Simulation summary

When the protonolysis reaction Sn(CH3)4 + CH3C(O)OH → Sn(CH3C(O)O)(CH3)3 + CH4 in the gas phase is calculated with PW6B95-D3(BJ)//ωB97X-D3(BJ), the reaction enthalpy at 298 K is -95.3 kJ/mol. We ran rev-vdW-DF2 on the reaction MoCp(CO)2* → Mo(CO)2* + (Cp)* on Mo(110) precovered with 11.4 O per nm² (1.75 nm² surface supercell) (remark: this method missed its lab check on clean surfaces' barriers; the layer rearranges into a higher form than its reference, and a lower one may exist; the layer has a lower arrangement that the search missed; the barrier may be far too high, as the path may not begin at the reactant's lowest pose; the surface itself rearranges; the saddle is mainly another motion than the bond's breaking) and found that its reverse activation barrier from the separately adsorbed products is 1.37 eV. We ran HSE06 on r2SCAN geometries on a Ga atom (neighbours O at 1.78, 1.90 and 1.97 Å; H at 1.54 Å; nearest metal Ga at 2.94 Å; 1.54 Å from the defect) at an O vacancy with one H 4.3 Å away (charge +1; as H on metal; the missing O was bonded to 1 In and 2 Ga; the metals nearest to the vacant site are Ga at 1.9 Å, In at 2.0 Å, Ga at 2.3 Å, In at 2.9 Å and Ga at 3.5 Å) in amorphous indium gallium oxide with an atomic In:Ga ratio of 1:2 (remark: such values missed their lab check; a learned potential made the glass) and found that its quadrupole coupling C_Q of ⁷¹Ga is -32.0 MHz and its field-gradient asymmetry η is 0.76. We ran r2SCAN-D4/SMD//B3LYP-D4 on the aqueous cleavage of the Si-C bond of SiF3-CF3 (a cluster model of a low-k film, as made or after a plasma) by HF (3 further explicit waters, etchant at 1 mol/L, associative path) (remark: this method missed its lab check) and found that its Gibbs energy barrier at 25 °C (largest rise from the reactants or any minimum reached first) is 113.9 kJ/mol and its log10 of the Eyring rate per bond in s⁻¹ (25 °C, 1 mol/L of etchant) is -7.2. We ran r2SCAN+rVV10 on the reaction Si-N + CH3OH → Si-OCH3 + H-N of one molecule with one Si-N bond in a-Si2N2O (typical-bond average, N = 3) (remark: this method missed its lab check on reaction energies; a learned potential made the glass; at some sites the attacked bond doesn't fully break) and found that its reaction energy (from the free gas and the empty glass, negative if favourable) is 2.11 eV. We ran LAK on r2SCAN geometries on a Zn atom (bonded to 4 O at 1.91 to 2.03 Å) in amorphous Ga-Zn oxide (Ga:Zn = 5:1) (defect-free, quenched sample 3) (remark: such values missed their lab check; a learned potential made the glass) and found that its quadrupole coupling C_Q of ⁶⁷Zn is -16.8 MHz. When the aqueous equilibrium [Au(C3H4N2)(OH)] + C3H3N2⁻ ⇌ [Au(C3H3N2)2]⁻ + H2O (ligand, in any protonation state: pyrazole) is calculated with LC-ωPBE-D3(BJ)/SMD//B3LYP-D4 with no outer waters (remark: the same calculation in ωB97M-V/SMD missed its lab check; the method's mean absolute error on like measurements is 10.4 log units), the log10 of the binding constant at 25 °C is 13.1. When interstitial Re in amorphous TaB2 (seeded in the largest open-volume sites and relaxed, site-averaged) is calculated with RPBE on r2SCAN geometries (remark: the same calculation in r2SCAN missed its lab check; a learned potential made the glass; the glass settled further at some sites; other atoms move most in some hops; single hops understate the barrier to diffusion), the barrier of the easiest single hop is 2.58 eV and the solution energy at the easiest hop's saddle (against bulk Re) is 2.80 eV. We ran r2SCAN ΔSCF on r2SCAN+rVV10 geometries on an O atom (bonded to 2 H, and to Hf of the surface; donating 2 H bonds to O) of intact adsorbed H2O on hydroxylated monoclinic HfO2(001), with 7.6 bridging OH per nm² (coverage 0.95 per nm²) (remark: not checked against measurements) and found that its core-level O 1s binding-energy shift (relative to O bonded to 2 H in gaseous H2O) is -0.96 eV, its initial-state part of the O 1s shift (relative to O bonded to 2 H in gaseous H2O) is 1.35 eV and its final-state (screening) part of the O 1s shift (relative to O bonded to 2 H in gaseous H2O) is -2.31 eV. When a C atom (in C4H10InO3; bonded to 3 H and C; one of 2 alike) of the adsorbed product of the step O-InEt2* + O3 → O-InEt(OOOEt)* (earlier: InEt3 binds at O-H and loses Et as C2H6) on OH-terminated α-cristobalite SiO2(101) bearing 4.9 single Si–OH groups per square nanometer (areal coverage of 0.61 per square nanometer) is calculated with HSE06 ΔSCF on r2SCAN+rVV10 geometries (remark: not checked against measurements; the product may have lower forms), the core-level C 1s binding-energy shift (relative to C bonded to 3 H and C in gaseous InEt3) is 0.07 eV. We ran r²SCAN on the (1 1 0) cubic gold surface (space group Fm-3m) (outermost Au atom of a relaxed 1×1 slab, thickness 16.0 Å, interlayer spacing 1.46 Å at the cleavage plane) and found that its outward displacement from the bulk site is -0.12 Å, its lateral displacement from the bulk site is 0.00 Å, its Bader charge is -0.03 e and its shortest Au-Au distance is 2.822 Å. We ran transition-state theory on HSE06-D3(BJ)//r2SCAN+rVV10 on the reaction AlCH3(g) + NH2* → NH(AlH(CH3))* (insertion in a surface bond) at a surface Al atom on AlN(0001) with co-adsorbed H on surrounding sites (H coverage of 3/4 monolayer, adjacent Al-H group, surface supercell of 1.00 nm²) (remark: not checked against measurements; a lower path may exist; the path was followed in a higher electronic state; the surface has already gained unpaired spins; the surface rearranged as it relaxed) and found that its log10 of the rate constant of crossing the barrier in s⁻¹ (from the adsorbed state, 1100 °C) is 10.6, its log10 of the rate constant of crossing the barrier in s⁻¹ (from the adsorbed state, 1350 °C) is 11.0 and its log10 of the rate constant of crossing the barrier in s⁻¹ (from the adsorbed state, 1600 °C) is 11.3. When gaseous GeH2(NHMe2) (name: (dimethylamine)dihydridogermanium) is calculated with binary-encounter-Bethe (BEB) theory on G0W0 levels//ωB97X-D3(BJ) (remark: not checked against measurements), the electron-impact ionization rate coefficient (Maxwellian electrons, kT = 2 eV) is 1.1e-15 m³/s, the electron-impact ionization rate coefficient (Maxwellian electrons, kT = 3 eV) is 5.9e-15 m³/s, the electron-impact ionization rate coefficient (Maxwellian electrons, kT = 5 eV) is 2.8e-14 m³/s and the electron-impact ionization rate coefficient (Maxwellian electrons, kT = 10 eV) is 1.2e-13 m³/s. When Ta substituting for Si at an a-type threading edge dislocation (TED) in hexagonal carborundum (space group P63mc) (4H polytype, b = 1/3⟨11-20⟩, line direction [0001], slip plane (1-100), lowest-energy core found, defect spacing 10.1 Å along the line) is calculated with r²SCAN, the distance from Ta to its nearest atom (in the bulk, charge +1) is 2.02 Å and the Löwdin charge of Ta (in the bulk, charge +1) is 1.27 e. We ran optB88-vdW//rev-vdW-DF2 on the reaction Ru(tmm)(CO)3* + O* → Ru(CH2C(CH)CH2)(CO)3* + OH* on Ru(10-15) precovered with 8.9 O per nm² (1.69 nm² cell, tmm: trimethylenemethane) (remark: the same calculation in rev-vdW-DF2 missed its lab check on clean surfaces' barriers; the layer rearranges into a higher form than its reference, and a lower one may exist; an adsorbed state may be short-lived; the layer rearranges into a lower form than its reference; the layer has a lower arrangement that the search missed; the barrier may be far too high, as the path may not begin at the reactant's lowest pose; the search may have missed a lower arrangement of the layer) and found that its activation barrier from the separately adsorbed reactants is 1.71 eV. When an ordered monolayer of the thiol C11H24OS (R-SH → RS* + H*, R = 11-hydroxyundecyl, H* on a surface anion) on bare rutile SnO2(110) is calculated with BEEF-vdW on rev-vdW-DF2 geometries (remark: this kind of calculation missed its lab check; sensitive to the slab's thickness), the packing density with the lowest energy per molecule (out of 2.33, 3.11 and 4.66) is 2.33 molecules/nm². When F_O in amorphous In-Ga-Zn-O (In:Ga:Zn = 1:3:6) (oxygen site, original nearest neighbors: Ga 1.83 Å, Zn 1.94 Å, Zn 1.94 Å, Zn 2.40 Å) is calculated with HISS (remark: a learned potential made the glass; not checked against measurements; one site in one model), the Fermi level, counted upwards from the conduction band minimum, at which the ion takes two electrons and parts into a neutral O vacancy and a distant ion (charge +1) is 0.05 eV. We ran HSE06 on N_O point defect close to the interface of amorphous Al2O3 on amorphous InGaZnO4 (d = 2.7 Å from interface 2 into a-InGaZnO4, first shell 1 Ga / 2 In / 1 Zn) (remark: one site in one model; one charge is only metastable; the glass itself may hold the carrier; includes a wider rearrangement of the stack; this method missed its lab check; includes rebonding) and found that its mass-weighted displacement ΔQ between the charge states (+1/0) is 21.7 amu^½ Å. When the reaction Ge-Se + HBr → Ge-Br + H-Se of one molecule with one Ge-Se bond in a-GeSe2 (one scissile bond of 2.39 Å selected for a low-lying transition state, with 4 Se around the target Ge and 2 Ge around the leaving Se, whose other bond is at 103° to it) is calculated with r2SCAN on r2SCAN+rVV10 geometries (remark: the same calculation in r2SCAN+rVV10 missed its lab check on reaction energies; a learned potential made the glass; counted from a lower form of the glass), the reaction energy (from the free gas and the empty glass, negative if favourable) is 0.25 eV. When IrCl(CO)3 adsorbed on Si-terminated IrSi(011) (axes b < a < c) precovered with 7.6 I per nm² (1.57 nm² cell) is calculated with rev-vdW-DF2 (remark: a rough estimate, and no saddle), the energy to press the molecule through the layer, relative to the gas is 1.67 eV. We ran RPBE//rev-vdW-DF2 on the reaction Ti(CH3)Cl3(g) + Si2Cl6(g) + 5 H2(g) → TiSi2(s) + CH4(g) + 9 HCl(g) (remark: this method missed its lab check, putting depositions too far uphill) and found that its electronic reaction energy is 5.27 eV, its reaction free energy with each gas at 1 bar (200 °C) is 3.37 eV, its reaction free energy with each gas at 1 bar (300 °C) is 2.96 eV and its reaction free energy with each gas at 1 bar (400 °C) is 2.56 eV. When the cleavage of the Zr–O bond by aqueous OH⁻ in the Zr(OH)3-OZr(OH)3 cluster model of ZrO2 (2 additional explicit water molecules, 1 M etchant, hydrolysis) is calculated with PBE0-D3(BJ)/SMD//B3LYP-D4 (remark: this method missed its lab check; the metal has fewer neighbors than in many solids, so may react far more easily than its film; the metal may hold too few waters; ωB97M-V's barriers on metals are below measured ones; forms with a further bridge, which can be much lower, were left out), the Gibbs energy barrier at 25 °C (largest rise from the reactants or any minimum reached first) is 40.8 kJ/mol and the log10 of the Eyring rate per bond in s⁻¹ (25 °C, 1 mol/L of etchant) is 5.6. We ran r2SCAN with half a core hole on an O atom (neighbours Ga at 1.88 Å (which has 4 O), In at 2.01 Å (4 O), Zn at 2.05 Å (4 O)) in amorphous InGaZnO4 of low density (5.53 g/cm³) (defect-free, quenched sample 7, 1 eV broadening, energy scale calibrated to ZnO's measured peak) (remark: such values missed their lab check; a learned potential made the glass) and found that its onset of the O K-edge absorption (where the cross-section reaches 0.25 Mb) is 530.68 eV, its centroid of the O K-edge absorption (over 528 to 548 eV) is 538.51 eV, its peak energy of the O K-edge absorption (1st of 4 peaks) is 531.9 eV, its peak energy of the O K-edge absorption (2nd of 4 peaks) is 535.3 eV, its peak energy of the O K-edge absorption (3rd of 4 peaks) is 537.2 eV and its peak energy of the O K-edge absorption (4th of 4 peaks) is 544.3 eV. When a substitutional Au impurity adjacent to vanadium in an interstitial position in diamond cubic elemental silicon (space group Fd-3m) (charge +2, spin 1, about C2v symmetry, nucleus: Si with 3 Si at 2.35 to 2.39 Å, 1 V at 2.45 Å and 1 Au at 2.48 Å, 2.45 Å from the atom with the most spin, mean of 2 alike) is calculated with PBEsol on HSE06 geometries, the net spin on the atom (in its Voronoi cell) is -0.013 electrons.